First-principles data

Task: estimate the PBEsol result for Si: the Si(001) surface with 1 Ge, 4 O and 1 H added, and 1 Si removed, structure e1574b.
Answer: energy referenced to the starting point -5.27 eV

Q: What does r²SCAN+rVV10 give for YCuSe2 (space group P2/m)?
A: The calculated smallest direct band-gap energy Eg,dir is 1.35 eV.

Q: What does DFT (r2SCAN) give for SrNiGe (space group Cmce)?
A: The E_form is -0.55 eV/atom.

Q: What does DFT (r2SCAN) give for YNb2N4 (space group C2/m)?
A: The mean atomic volume is 13.3 Å³ per atom.

Task: estimate the r²SCAN+rVV10 result for distorted perovskite CaHfS3.
Answer: E_form -2.06 eV/atom

Q: What does DFT (r2SCAN) give for ScAl6 (space group Cmmm)?
A: The E_form is -0.25 eV/atom.

Q: What does DFT (r2SCAN) give for ScOCl (space group R-3m)?
A: The mass per unit volume is 3.17 g/cm^3, the energy relative to competing phases is -44 meV/atom and the atomisation energy per atom is 6.00 eV/atom.

Q: What does DFT (PBE) give for IrSb (space group P63/mmc)?
A: The E_form is -0.16 eV/atom.